r2SCAN meta-GGA predicts that Fe67Nb20B13 glass (at.%) (remark: a learned potential made the glass) has a density of 7.790 g/cm³, a mean coordination of 12.3, a mean bond length of 2.596 Å and a formation energy of 0.0657 eV/atom. r2SCAN meta-GGA predicts that Ge37Sb7Se13S43 glass (at.%) (remark: a learned potential made the glass) has a static dielectric constant of 14.5. r²SCAN+rVV10 gives (SiO2)0.925(Li2O)0.075 glass (remark: a learned potential made the glass) a density of 2.355 g/cm³, a Young's modulus of 75.2 GPa, a mean coordination of the cations of 3.95, a mean bond length of 1.669 Å and a formation energy of -2.93 eV/atom. r²SCAN with HSE06's shift predicts that (Y2O3)0.208(Ta2O5)0.181(TiO2)0.361(HfO2)0.25 glass (remark: a learned potential made the glass) has a theoretical Tauc gap of 4.41 eV and a refractive index at 633 nm of 2.149. r²SCAN+rVV10 predicts that amorphous In95Zn5 oxide (remark: a learned potential made the glass) has a density of 6.803 g/cm³, a Young's modulus of 104 GPa, a mean coordination of the cations of 5.50, a mean bond length of 2.153 Å and a formation energy of -1.75 eV/atom. HSE06 hybrid DFT gives Ge15Si15Sb14Se28.6S27.4 glass (at.%) (remark: a learned potential made the glass) a theoretical gap without tail states of 2.18 eV. r²SCAN with HSE06's shift predicts that (La2O3)0.198(TiO2)0.371(SiO2)0.228(HfO2)0.204 glass (remark: a learned potential made the glass) has a theoretical Tauc gap of 4.52 eV and a refractive index at 633 nm of 2.057. r2SCAN meta-GGA predicts that (HfO2)0.817(Nb2O5)0.183 glass (remark: a learned potential made the glass) has a static dielectric constant of 21.0. r²SCAN with HSE06's shift predicts that Si79N11H10 glass (2.283 g/cc) (remark: a learned potential made the glass; this method failed a lab check: refractive index) has a refractive index at 633 nm of 3.702. r²SCAN with HSE06's shift predicts that amorphous Zn51Al35Ga7Mg7 oxide (remark: a learned potential made the glass) has a refractive index at 633 nm of 1.821. r²SCAN with HSE06's shift gives Ga8Ge12Sb14Te66 glass (at.%) (remark: a learned potential made the glass; this method failed a lab check: Tauc gap, between like materials) a theoretical Tauc gap of 0.676 eV. r²SCAN+rVV10 predicts that (Al2O3)0.6(TiO2)0.4 glass (remark: a learned potential made the glass) has a density of 3.451 g/cm³, a Young's modulus of 153 GPa, a mean coordination of the cations of 4.93, a mean bond length of 1.852 Å and a formation energy of -3.24 eV/atom. r²SCAN+rVV10 gives (SiO2)0.81(B2O3)0.143(Al2O3)0.048 glass (remark: a learned potential made the glass) a density of 2.193 g/cm³, a Young's modulus of 57.6 GPa, a mean coordination of the cations of 3.75, a mean bond length of 1.581 Å and a formation energy of -2.88 eV/atom. r2SCAN meta-GGA predicts that (HfO2)0.765(Al2O3)0.198(Nb2O5)0.037 glass (remark: a learned potential made the glass) has a static dielectric constant of 16.1. r²SCAN with HSE06's shift gives amorphous Sn68Zn32 oxide (remark: a learned potential made the glass) a theoretical Tauc gap of 2.16 eV and a refractive index at 633 nm of 2.068. r²SCAN with HSE06's shift gives As45Te37Se18 glass (at.%) (remark: a learned potential made the glass) a refractive index at 1550 nm of 3.833. r²SCAN+rVV10 predicts that (ZnO)0.539(MgO)0.337(In2O3)0.067(Ga2O3)0.056 glass (remark: a learned potential made the glass) has a density of 4.987 g/cm³, a Young's modulus of 106 GPa, a mean coordination of the cations of 4.41, a mean bond length of 2.004 Å and a formation energy of -1.99 eV/atom. r²SCAN+rVV10 predicts that Al0.65Sr0.35O0.792N0.356 glass (remark: a learned potential made the glass) has a density of 3.663 g/cm³, a Young's modulus of 102 GPa, a mean coordination of the cations of 4.89, a mean bond length of 2.188 Å and a formation energy of -2.58 eV/atom. r²SCAN with HSE06's shift predicts that As9Sb31Se60 glass (at.%) (remark: a learned potential made the glass) has a refractive index at 1550 nm of 3.213. r²SCAN+rVV10 gives amorphous Al68Si20Y12 oxynitride with 12% N (remark: a learned potential made the glass) a density of 3.257 g/cm³, a Young's modulus of 127 GPa, a mean coordination of the cations of 4.55, a mean bond length of 1.871 Å and a formation energy of -2.98 eV/atom. r2SCAN meta-GGA predicts that Si0.58Ca0.28Zr0.14O1.126N0.396 glass (remark: a learned potential made the glass) has a static dielectric constant of 10.0. r²SCAN with HSE06's shift predicts that (HfO2)0.649(Sc2O3)0.243(La2O3)0.108 glass (remark: a learned potential made the glass) has a theoretical Tauc gap of 5.47 eV and a refractive index at 633 nm of 2.091. r2SCAN meta-GGA predicts that (La2O3)0.493(MgO)0.269(HfO2)0.164(ZrO2)0.075 glass (remark: a learned potential made the glass) has a static dielectric constant of 25.2. r²SCAN with HSE06's shift predicts that Ga17Ge10Te43S30 glass (at.%) (remark: a learned potential made the glass) has a refractive index at 1550 nm of 3.255.